Computed values

## SiO$_2$ [P3$_1$21], α-quartz phase, under uniaxial compressive stress along [0001]
r²SCAN results
remark: past the first instability in r2SCAN
distance between the Si-O neighbours that the load stretches most (at 24% compressive strain): 1.610 Å